Simulation summary

HSE06 gives the (100) facet of Fe2Al [I4/mmm, No. 139] (7.2 Å film) a theoretical band gap of 0.0 eV.
HSEsol gives the (101) facet of LaRhSb2 [P4/nmm, No. 129] (12.0 Å film) a theoretical band gap of 0.0 eV.
HSE06 predicts that a (101) film of FePt4Pd (about 11 Å thick, with Au for the outermost Pt) has a theoretical band gap of 0.0 eV.
PBEsol+DMFT gives Co2CuAg3Al4 [Amm2, No. 38] a theoretical band gap of 0.0 eV.
TASK gives ZrPt4Pd [Cmcm, No. 63] a theoretical band gap of 0.0 eV.
HSE12s gives the (11-20) facet of MgSc4PdCu2 [R-3m, No. 166] (11.7 Å film) a theoretical band gap of 0.0 eV.
HISS+SOC predicts that RbBS2 [R-3c, No. 167] has a theoretical band gap of 4.4 eV.
HSE12 gives the (11-20) facet of Ga2Al2NP3 [P3m1, No. 156] (7.3 Å film) a theoretical band gap of 2.7 eV.